Calculated properties

At the r2SCAN+rVV10 level, a-Se40Ge32As28 (remark: a learned potential made the glass) shows an average Born dynamical charge of arsenic of -0.05 e, an average Born dynamical charge of germanium of 2.10 e and an average Born dynamical charge of selenium of -1.66 e.